[DFT-HSE06] monoclinic lanthanum vanadium trioxide [C2/c, no. 15]: narrowing of the HSE06 gap on aligning the spins = 0.49 eV, HSE06 gap with parallel spins = 2.29 eV
[DFT-HSE06] elpasolite CrNaK2F6: narrowing of the HSE06 gap on aligning the spins = 0.08 eV, HSE06 gap with parallel spins = 5.90 eV
[DFT-HSE06] orthorhombic MnRa2O4 [Fmm2, no. 42]: narrowing of the HSE06 gap on aligning the spins = 1.09 eV, HSE06 gap with parallel spins = 1.07 eV
[DFT-HSE06] monoclinic chromium(IV) fluoride [P21/c, no. 14]: narrowing of the HSE06 gap on aligning the spins = 0.21 eV, HSE06 gap with parallel spins = 2.72 eV
[DFT-HSE06] cubic FeNaK2F6 [Fm-3m, no. 225]: narrowing of the HSE06 gap on aligning the spins = 0.06 eV, HSE06 gap with parallel spins = 5.30 eV
[DFT-HSE06] monoclinic iron(IV) fluoride [P21/c, no. 14]: narrowing of the HSE06 gap on aligning the spins = 1.26 eV, HSE06 gap with parallel spins = 1.93 eV
[DFT-HSE06] triclinic vanadium tribromide [P-1, no. 2]: narrowing of the HSE06 gap on aligning the spins = 0.22 eV, HSE06 gap with parallel spins = 2.26 eV
[DFT-HSE06] tetragonal ZrCrF6 [I4/mmm, no. 139]: narrowing of the HSE06 gap on aligning the spins = 0.27 eV, HSE06 gap with parallel spins = 3.54 eV
[DFT-HSE06] hexagonal Mn2K3Br7 [P63, no. 173]: narrowing of the HSE06 gap on aligning the spins = 0.81 eV, HSE06 gap with parallel spins = 3.66 eV
[DFT-HSE06] alpha-manganous sulfide: narrowing of the HSE06 gap on aligning the spins = 2.11 eV, HSE06 gap with parallel spins = 0.76 eV
[DFT-HSE06] orthorhombic Mn3ZnF8 [C222, no. 21]: narrowing of the HSE06 gap on aligning the spins = 0.62 eV, HSE06 gap with parallel spins = 3.87 eV
[DFT-HSE06] orthorhombic calcium manganese oxide [Pnma, no. 62]: narrowing of the HSE06 gap on aligning the spins = 0.75 eV, HSE06 gap with parallel spins = 1.80 eV
[DFT-HSE06] trigonal CrLiS2 [P-3m1, no. 164]: narrowing of the HSE06 gap on aligning the spins = 0.25 eV, HSE06 gap with parallel spins = 2.20 eV
[DFT-HSE06] cubic AuFeRb2F6 [Fm-3m, no. 225]: narrowing of the HSE06 gap on aligning the spins = 0.16 eV, HSE06 gap with parallel spins = 2.77 eV
[DFT-HSE06] tetragonal yttrium chromate(V) [I41/amd, no. 141]: narrowing of the HSE06 gap on aligning the spins = 0.20 eV, HSE06 gap with parallel spins = 1.98 eV
[DFT-HSE06] MgNi2(BO3)2 [Pnnm]: narrowing of the HSE06 gap on aligning the spins = 0.78 eV, HSE06 gap with parallel spins = 4.47 eV
[DFT-HSE06] orthorhombic MnLi2Cl4 [Cmmm, no. 65]: narrowing of the HSE06 gap on aligning the spins = 0.62 eV, HSE06 gap with parallel spins = 4.78 eV
[DFT-HSE06] cubic mercury chromite [Fd-3m, no. 227]: narrowing of the HSE06 gap on aligning the spins = 0.30 eV, HSE06 gap with parallel spins = 2.42 eV
[DFT-HSE06] cubic SnMnCs2Cl6 [Fm-3m, no. 225]: narrowing of the HSE06 gap on aligning the spins = 0.57 eV, HSE06 gap with parallel spins = 2.86 eV
[DFT-HSE06] rhombohedral VKBr3 [R-3c, no. 167]: narrowing of the HSE06 gap on aligning the spins = 0.49 eV, HSE06 gap with parallel spins = 3.38 eV
[DFT-HSE06] trigonal Mn2CaF6 [P-3m1, no. 164]: narrowing of the HSE06 gap on aligning the spins = 0.57 eV, HSE06 gap with parallel spins = 5.23 eV
[DFT-HSE06] CrOF [Pnma]: narrowing of the HSE06 gap on aligning the spins = 0.77 eV, HSE06 gap with parallel spins = 3.12 eV
[DFT-HSE06] Hg3MnS2F6 [P-3m1]: narrowing of the HSE06 gap on aligning the spins = -0.01 eV, HSE06 gap with parallel spins = 4.28 eV
[DFT-HSE06] orthorhombic nickel(II) selenate [Cmcm, no. 63]: narrowing of the HSE06 gap on aligning the spins = 0.19 eV, HSE06 gap with parallel spins = 4.26 eV
[DFT-HSE06] monoclinic Mn2Ca3O5 [C2/m, no. 12]: narrowing of the HSE06 gap on aligning the spins = 0.62 eV, HSE06 gap with parallel spins = 3.44 eV
[DFT-HSE06] orthorhombic Cr2RbSbO6 [Cmcm, no. 63]: narrowing of the HSE06 gap on aligning the spins = 0.33 eV, HSE06 gap with parallel spins = 4.42 eV
[DFT-HSE06] orthorhombic lutetium chromite: narrowing of the HSE06 gap on aligning the spins = 0.31 eV, HSE06 gap with parallel spins = 4.15 eV
[DFT-HSE06] cubic thallium manganese trifluoride [Pm-3m, no. 221]: narrowing of the HSE06 gap on aligning the spins = 1.05 eV, HSE06 gap with parallel spins = 3.34 eV
[DFT-HSE06] rhombohedral bismuth chromite [R3c, no. 161]: narrowing of the HSE06 gap on aligning the spins = 0.35 eV, HSE06 gap with parallel spins = 3.10 eV
[DFT-HSE06] tetragonal MnNaCs2F6 [I4/mmm, no. 139]: narrowing of the HSE06 gap on aligning the spins = 0.05 eV, HSE06 gap with parallel spins = 3.56 eV
[DFT-HSE06] Cs2LiFeF6 [P-3m1]: narrowing of the HSE06 gap on aligning the spins = 0.07 eV, HSE06 gap with parallel spins = 5.17 eV
[DFT-HSE06] Ni3(BO3)2 [Pnnm]: narrowing of the HSE06 gap on aligning the spins = 0.76 eV, HSE06 gap with parallel spins = 4.14 eV